1. isolated slab with 6 metal-atom layers built from bulk ferroelectric Pca21 Hf$_{0.5}$Zr$_{0.5}$O$_{2}$ in the (010) orientation, polar axis c, Hf and Zr in alternate planes, with 1 × (O replaced by 2 Cl) on each face per 27 Å² cell: r²SCAN+rVV10 (remark: not checked against measurements) avg. bond length (cation layer no. 1 from the surface, top/bottom avg.) 2.210 Å, avg. bond length (cation layer no. 2 from the surface, top/bottom avg.) 2.141 Å, avg. bond length (cation layer no. 3 from the surface, top/bottom avg.) 2.140 Å
2. isolated slab with 6 metal-atom layers built from bulk ferroelectric Pca21 ZrO$_{2}$ in the (001) orientation, polar axis c, with 1 H2O taken up on each face per 27 Å² cell, faces named by its polarization as cut: r²SCAN+rVV10 (remark: not checked against measurements; the film left that phase as it relaxed, and what it became depends on the search) average bond distance in metal layer 1 counting from the positively polarised surface 2.124 Å, average bond distance in metal layer 2 counting from the positively polarised surface 2.142 Å, average bond distance in metal layer 3 counting from the positively polarised surface 2.143 Å, average bond distance in metal layer 4 counting from the positively polarised surface 2.144 Å, average bond distance in metal layer 5 counting from the positively polarised surface 2.148 Å, average bond distance in metal layer 6 counting from the positively polarised surface 2.119 Å
3. isolated slab with 6 metal-atom layers built from bulk ferroelectric Pca21 HfO$_{2}$ in the (001) orientation, polar axis c, with 2 × (O replaced by 2 F) on each face per 26 Å² cell, faces named by its polarization as cut: r²SCAN+rVV10 (remark: not checked against measurements; the film left that phase as it relaxed, and what it became depends on the search) average bond distance in metal layer 1 counting from the positively polarised surface 2.076 Å, average bond distance in metal layer 2 counting from the positively polarised surface 2.111 Å, average bond distance in metal layer 3 counting from the positively polarised surface 2.109 Å, average bond distance in metal layer 4 counting from the positively polarised surface 2.109 Å, average bond distance in metal layer 5 counting from the positively polarised surface 2.111 Å, average bond distance in metal layer 6 counting from the positively polarised surface 2.076 Å